Computed values

Task: estimate the DFT-r2SCAN result for Ga$_{2}$AuPd$_{7}$ in I4/mmm.
Answer: average interband contribution to Im(ε) in the 800–2500 nm range 30